Computed values

Crystal, Space group, System, Theory, Remark, Ionization potential [eV], lab value
(110) cubic zinc selenide surface, -, 4.0 Å thick layer, HSE06@PBE, -, 6.47, "ionisation energy 6.82 eV ((110) face, photothreshold)"
(001) In1 S2 Se2 Ta1 surface, P2₁/c, 9.5 Å thick layer, rev-vdW-DF2, -, 4.88, -
In4 S2 Se1 Te1, Pm, "2D slab, 1 layer thick", HSE06@PBE, doubtful, 6.24, -
chromium(III) oxychloride (CrOCl), -, 2D slab, LDA, -, 5.49, -
(001) B1 lead selenide surface, -, 9.3 Å thick layer, PBE0@PBE, -, 5.18, -
InGaSSe, -, sheet, BLYP+D3, doubtful, 5.87, -
antimony(III) telluride (Sb₂Te₃), Pnma, "2D slab, thickness of 2 layers", PBE0@PBE, -, 5.08, -
(001) K1 Na1 Te1 surface, Pnma, 18.5 Å thick layer, PBEsol, -, 3.58, -
(112̄0) Ge2 Se1 Sn1 Te2 surface, P3m1, 8.5 Å thick layer, PBE, -, 4.77, -
chromium sulfide bromide (CrSBr), Pmmn, "2D slab, thickness of 2 layers", LDA, -, 5.90, -
indium phosphide (InP), -, "(110)-oriented slab, ≈8 Å thick, P → Bi substitution at the outermost P sites", PBEsol, -, 3.60, -
Sb4 Se1 Te5, C2/m, "2D slab, thickness of 2 layers", rev-vdW-DF2, -, 4.98, -
(010) Cl1 Cu2 I1 surface, Pmc2₁, 7.0 Å thick layer, PBE, -, 4.82, -
wurtzite AlSb, P63mc, "(10-10) surface, 15.1 Å film", SCAN, -, 5.01, AlSb (phase not stated): ionisation energy 5.22 eV (photothreshold)
(001) Ge1 O4 Sn1 surface, I4₁/a, 8.0 Å thick layer, r2SCAN, -, 8.20, -
(112̄0) layered α-lithium aluminum oxide surface, -, 9.8 Å thick layer, PBE, -, 5.79, -
lithium indium selenide (LiInSe₂), Pna2₁, "(010) surface, 12.8 Å thick layer", r2SCAN+rVV10, -, 6.34, -
(001) Ge2 Si3 surface, C2/m, 5.3 Å thick hydrogen-passivated film, PBEsol, -, 5.23, -
(110) rock-salt calcium selenide surface, Fm3̄m, 10.5 Å thick layer, HSE06, -, 4.84, -
InSc2N3, P3m1, "(11-20) surface, 5.2 Å film", PBE, -, 3.67, -
InSb, -, "(110) film, about 11 Å thick, with P for the outermost Sb", LDA, -, 4.92, -
lead(II) fluoride (PbF₂), P2₁2₁2₁, "(001) surface, 8.0 Å thick layer", PBEsol, -, 6.47, -
(100) Hf1 O4 W1 surface, Pmn2₁, 4.5 Å thick layer, LDA, -, 2.86, -
4H-lead(II) iodide, P6₃mc, "2D slab, thickness of 3 layers", PBE+D3(BJ), -, 6.16, -